DFT results

compound	symmetry	case	method	remark	result
Ag2CdGeTe2S2	C2	(100) surface	RPBE	relaxed again to a volume 10% larger than its try's	RPBE ΔE_ads(*H) 0.89 eV
Rb3YV2O8	P-3m1	-	DFT (r2SCAN)	-	net spin moment 0.00 μB/atom
K₂Pt(CN)₆	P-31m	-	r²SCAN+rVV10	-	shear modulus G 4 GPa; elastic modulus (E) 10 GPa
ScInTe3	R3m	-	DFT (r2SCAN)	-	shear modulus G 14 GPa; elastic modulus (E) 35 GPa